First-principles data

At the LAK on r2SCAN geometries level, an In atom (bonded to 5 O; 3.12 Å from the defect) at interstitial H (charge -1; as H on metal; nearest metals Ga at 1.9 Å, In at 2.0 Å, Zn at 2.5 Å, In at 3.0 Å and In at 3.1 Å) in amorphous In-Ga-Zn-O (In:Ga:Zn = 2:1:1) (remark: such values missed their lab check, which had only other elements; a learned potential made the glass; usually not the lowest form at this charge) shows a quadrupole coupling constant C_Q of ¹¹⁵In of 177 MHz.

According to HSE06 on r2SCAN geometries, an In atom (bonded to 5 O; 3.50 Å from the defect) at interstitial H (charge -1; as H on metal; nearest metals In at 1.8 Å, Ga at 2.8 Å, In at 3.1 Å, In at 3.1 Å and Zn at 3.2 Å) in a-InGaZnO4 (low density, 4.75 g/cc) (remark: such values missed their lab check, which had only other elements; a learned potential made the glass; usually not the lowest form at this charge) has a quadrupole coupling constant C_Q of ¹¹⁵In of 274 MHz.